crystal & space group & functional & remark & excess enthalpy over a mechanical mixture of P$\bar{4}$3m Be$_3$HgTe$_4$ and P$\bar{4}$3m Mg$_3$HgTe$_4$ [meV per atom] \\
\hline
ordered Mg$_{0.5}$Hg$_{0.5}$BeTe$_2$ & P$\bar{4}$2m & r2SCAN & doubtful: the cell and its end members may not have kept one structure & 17.34 \\